| Crystal | Symmetry | Theory | Remark | Alloy formation enthalpy from the F-43m parent compounds BN and InN [meV per atom] |
|---|---|---|---|---|
| BInN2 | No. 115 | PET-OMat-S (machine-learned potential) | doubtful: the cell and its end members may not have kept one structure | 623.2 |